| formula | symmetry | method | remark | result |
|---|---|---|---|---|
| BaLa2InN | P4/mmm | GGA-PBEsol | - | Poisson's ratio (Hill average) 0.259; longitudinal speed of sound in a polycrystal 3.943 km/s; transverse speed of sound in a polycrystal 2.248 km/s; elastic Debye temperature 244.9 K |
| monoclinic LuBiO4 | C2/c, #15 | GGA-PBEsol | doubtful | mean electronic relative permittivity 7.364; mean lattice thermal conductivity at 300 K 3.664 W/(m K); mean lattice thermal conductivity at 300 K with a single isotope of each element 3.665 W/(m K); long-wavelength refractive index (mean over directions) 2.714 |